Simulation summary

Task: estimate the TASK result for the hydrogen interstitial (H_i) in the vicinity of the monolayer MoS₂/a-HfO₂ interface (site in a-HfO₂ at 5.9 Å from interface no. 2, bound to 1 O in the +1 state and to 2 Hf in the -1 state) (remark: one site in one model; shallow levels aren't counted).
Answer: stable charge across the gap of monolayer MoS2 1 e

Q: What does HSE06+D3(BJ) give for an O-Al2 dangling bond near the amorphous-Al₂O₃/monolayer-MoS₂ heterointerface (in the amorphous Al₂O₃, 0.9 Å away from interface 2) (remark: one site in one model; shallow levels aren't counted; a metastable neutral radical may be missing)?
A: The stable charge across the gap of monolayer MoS2 is -1 e.